The removal of one surface atom as AlCl3(g) on hydroxyl-terminated alpha-Al2O3 (0001) (15.3 bridging OH per nm²) at a HCl coverage of 4.4 per nm² (1.37 nm² slab cell) was studied in HSE06//r2SCAN+rVV10 (remark: not checked against measurements; an upper bound), where its removal energy (at the easiest site found, with any ligands taken from the surface) equals 2.77 eV.